Calculated properties

According to r²SCAN+rVV10, C₃H₁₀Cu₂N₁₄ (P1̄) has a density of states effective mass for electrons of 12 m_e, an effective density of states in the conduction band at 300 K of 1e+21 cm⁻³, an energy offset of the next same-spin conduction band of 0.04 eV, a DOS effective mass m*_DOS (holes) of 15 m_e, an effective density of states at the valence band edge at 300 K of 1.5e+21 cm⁻³ and a splitting between the top valence band and the next same-spin band of 0.00 eV. At the r²SCAN+rVV10 level, RbTl₂PaTe₄ (P2/m) shows an atomic volume of 37.9 Å3/atom. According to r²SCAN+U, Fe₃V₂P₆O₂₄Te (P1) has an average QTAIM charge of Fe of 2.05 e, an average QTAIM charge of V of 1.87 e, an average QTAIM charge of P of 3.89 e, an average QTAIM charge of O of -1.49 e and an average QTAIM charge of Te of 2.55 e. According to r2SCAN meta-GGA, Rh₂B (Pnma) has an E_form of -0.23 eV atom⁻¹. At the r²SCAN+rVV10 level, Na₃Np₂PuSe₆ (C2/m) shows an average QTAIM atomic volume of Na of 9.6 Å³, an average QTAIM atomic volume of Np of 22.0 Å³, an average QTAIM atomic volume of Pu of 21.6 Å³ and an average QTAIM atomic volume of Se of 37.2 Å³. At the r2SCAN meta-GGA level, SrRh₂GeSi (P4/nmm) shows a Drude plasma frequency of 3.72 eV, a v_F,rms of 4.63 ×10⁵ m/s, a ρ_0λ product of 17.9 ×10⁻¹⁶ Ω m², a lowest plasma frequency ω_p of 1.84 eV, a plasma frequency along the direction where it is highest of 4.37 eV and a product of bulk resistivity and mean free path (ρ_0λ) along the optimal axis of 13.1 ×10⁻¹⁶ Ω m². According to r²SCAN+rVV10, K₆Pd₃Br₄Cl₈ (Amm2) has a number of 3p electrons per chlorine atom in filled states of 5.6 and a mean energy of the filled chlorine 3p states measured from the valence band edge of -2.58 eV. According to HSE06 hybrid DFT, Rb₃Cu₂F₇ (I4/mmm) has a calculated minimum direct energy gap of 3.61 eV.